Calculations on perovskite LuGaO3 [Pnma] with r²SCAN+rVV10 yield an energy of formation of -3.1 eV/atom.

Calculations on hexagonal YGaO3 [P63cm, No. 185] with AM05 (remark: doubtful: it includes the strain energy of another functional's geometry) yield an energy of formation of -2.8 eV/atom.

Calculations on intermetallic YbAuIn2 [Cmcm, No. 63] with r2SCAN (remark: doubtful: two programs disagree under PBEsol) yield an energy of formation of -0.6 eV/atom.

With LDA, we obtain for intermetallic Co2Cu5 [R-3m, No. 166] (remark: doubtful: it includes the strain energy of another functional's geometry) an energy of formation of 0.1 eV/atom.